Simulation summary

compound & symmetry & theory & formation energy per atom [eV per atom] \\
\hline
LiCu8Al27As18Se18 & P-4m2 & r2SCANh & -0.75 \\
InSi2Sb & I-42d & r2SCAN+rVV10 & 0.22 \\